| formula | case | theory | remark | core-level Co 2p3/2 binding energy (from the Fermi level, calibrated to one measured line) [eV] |
|---|---|---|---|---|
| bare Co(0001) | surface Co atom (bonded to H and 9 Co, and to S of the adsorbate; 0.2 Å above the adsorbate-free surface's top heavy atom; one of 2 alike) beside reacted H2S (split into S (on Co) and 2 × H (on Co)), coverage 1.19 per nm² | RPBE ΔSCF on r2SCAN+rVV10 geometries | its calibration, in a metal, may not carry over; other products may be lower; about the mean of a spin-split line | 778.20 |